- rhombohedral B2 C1 Th1 (space group No. 166): DFT (LDA) TD-DFT optical penetration depth δp at λ = 30.4 nm 26.3 nm, TD-DFT optical penetration depth δp at λ = 58.4 nm 9.1 nm, TD-DFT reflectivity R at λ = 30.4 nm 1.72 %, TD-DFT reflectivity R at λ = 58.4 nm 9.6 %
- tetragonal Al1 Mo2 Si5 Tc1 (space group No. 107): DFT (LDA) TD-DFT optical penetration depth δp at λ = 30.4 nm 20.2 nm, TD-DFT optical penetration depth δp at λ = 58.4 nm 16.3 nm, TD-DFT reflectivity R at λ = 30.4 nm 0.45 %, TD-DFT reflectivity R at λ = 58.4 nm 33.7 %
- AlHS2 (space group Pna21): DFT (LDA) TD-DFT optical penetration depth δp at λ = 30.4 nm 385.2 nm, TD-DFT optical penetration depth δp at λ = 58.4 nm 23.9 nm, TD-DFT reflectivity R at λ = 30.4 nm 0.18 %, TD-DFT reflectivity R at λ = 58.4 nm 6.6 %, attenuation length at λ = 30.4 nm normalized to its value at λ = 58.4 nm 16.1
- gamma'-MoC: DFT (LDA) TD-DFT optical penetration depth δp at λ = 30.4 nm 7.1 nm, TD-DFT optical penetration depth δp at λ = 58.4 nm 5.2 nm, TD-DFT reflectivity R at λ = 30.4 nm 3.67 %, TD-DFT reflectivity R at λ = 58.4 nm 32.0 %
- K2LiCaAu (space group P21/m): DFT-r2SCAN TD-DFT optical penetration depth δp at λ = 30.4 nm 33.9 nm, TD-DFT optical penetration depth δp at λ = 58.4 nm 33.9 nm, TD-DFT reflectivity R at λ = 30.4 nm 0.38 %, TD-DFT reflectivity R at λ = 58.4 nm 0.60 %
- trigonal Ti₂CH₂ (space group No. 164): DFT-r2SCAN TD-DFT optical penetration depth δp at λ = 30.4 nm 12.2 nm, TD-DFT optical penetration depth δp at λ = 58.4 nm 9.2 nm, TD-DFT reflectivity R at λ = 30.4 nm 0.97 %, TD-DFT reflectivity R at λ = 58.4 nm 21.0 %
- trigonal Be1 O1 Os1 Ru1 (space group No. 156): DFT-r2SCAN TD-DFT optical penetration depth δp at λ = 30.4 nm 20.1 nm, TD-DFT optical penetration depth δp at λ = 58.4 nm 3.9 nm, TD-DFT reflectivity R at λ = 30.4 nm 1.28 %, TD-DFT reflectivity R at λ = 58.4 nm 33.9 %
- rhombohedral Eu1 Rb1 S2 (space group No. 166): DFT (LDA) TD-DFT optical penetration depth δp at λ = 30.4 nm 38.7 nm, TD-DFT optical penetration depth δp at λ = 58.4 nm 14.3 nm, TD-DFT reflectivity R at λ = 30.4 nm 0.57 %, TD-DFT reflectivity R at λ = 58.4 nm 3.5 %, attenuation length at λ = 30.4 nm normalized to its value at λ = 58.4 nm 2.7
- hexagonal Al3 B8 W1 (space group No. 191): DFT-r2SCAN TD-DFT optical penetration depth δp at λ = 30.4 nm 50.1 nm, TD-DFT optical penetration depth δp at λ = 58.4 nm 9.3 nm, TD-DFT reflectivity R at λ = 30.4 nm 0.54 %, TD-DFT reflectivity R at λ = 58.4 nm 38.9 %
- hexagonal Ba1 Cr1 S3 (space group No. 194): DFT-r2SCAN TD-DFT optical penetration depth δp at λ = 30.4 nm 95.3 nm, TD-DFT optical penetration depth δp at λ = 58.4 nm 6.5 nm, TD-DFT reflectivity R at λ = 30.4 nm 0.42 %, TD-DFT reflectivity R at λ = 58.4 nm 23.4 %, attenuation length at λ = 30.4 nm normalized to its value at λ = 58.4 nm 14.6
- tetragonal B1 Li1 S2 (space group No. 122): DFT (LDA) TD-DFT optical penetration depth δp at λ = 30.4 nm 197.1 nm, TD-DFT optical penetration depth δp at λ = 58.4 nm 14.6 nm, TD-DFT reflectivity R at λ = 30.4 nm 0.30 %, TD-DFT reflectivity R at λ = 58.4 nm 14.9 %, attenuation length at λ = 30.4 nm normalized to its value at λ = 58.4 nm 13.5
- hexagonal Mo1 Ni1 P2 (space group No. 194): DFT (LDA) TD-DFT optical penetration depth δp at λ = 30.4 nm 14.4 nm, TD-DFT optical penetration depth δp at λ = 58.4 nm 9.2 nm, TD-DFT reflectivity R at λ = 30.4 nm 0.96 %, TD-DFT reflectivity R at λ = 58.4 nm 28.6 %
- B1 LiCl: DFT-r2SCAN TD-DFT optical penetration depth δp at λ = 30.4 nm 342.5 nm, TD-DFT optical penetration depth δp at λ = 58.4 nm 10.8 nm, TD-DFT reflectivity R at λ = 30.4 nm 0.28 %, TD-DFT reflectivity R at λ = 58.4 nm 7.6 %, attenuation length at λ = 30.4 nm normalized to its value at λ = 58.4 nm 31.8
- hexagonal B4 Ti1 W1 (space group No. 191): DFT-r2SCAN TD-DFT optical penetration depth δp at λ = 30.4 nm 16.8 nm, TD-DFT optical penetration depth δp at λ = 58.4 nm 6.7 nm, TD-DFT reflectivity R at λ = 30.4 nm 0.65 %, TD-DFT reflectivity R at λ = 58.4 nm 41.9 %
- AmCl3 (space group P63/m): DFT (LDA) TD-DFT optical penetration depth δp at λ = 30.4 nm 36.5 nm, TD-DFT optical penetration depth δp at λ = 58.4 nm 10.6 nm, TD-DFT reflectivity R at λ = 30.4 nm 0.59 %, TD-DFT reflectivity R at λ = 58.4 nm 7.3 %, attenuation length at λ = 30.4 nm normalized to its value at λ = 58.4 nm 3.4
- MoSi2-type FeAl₂ (space group No. 139): DFT (LDA) TD-DFT optical penetration depth δp at λ = 30.4 nm 56.4 nm, TD-DFT optical penetration depth δp at λ = 58.4 nm 31.0 nm, TD-DFT reflectivity R at λ = 30.4 nm 0.29 %, TD-DFT reflectivity R at λ = 58.4 nm 9.2 %